Formula & Symmetry & Method & Computed VBM–CBM gap [eV] \\
\hline
Gd2SbO4Cl & I4/mmm & r2SCAN+rVV10 & 1.8 \\
La2CrN4 & P21/m & HSE06 & 2.7 \\